DFT results

Q: What does HSE06 give for AlHfSe (#129)?
A: The density of states within about 0.2 eV of the Fermi level is 0.248 states/eV per atom.

Task: estimate the HISS result for Ge2MoTi3 (#164).
Answer: density of states within about 0.2 eV of the Fermi level 0.497 states/eV per atom